HSE12s run on TaPtS2Se2 (Cm), sheet, 3 layers (remark: doubtful) finished: WF = 4.8 eV
HISS run on (112̄0)-oriented Sr₆Pt₂Au surface (No. 162), thickness t = 3.7 Å finished: computed energy band gap = 0.0 eV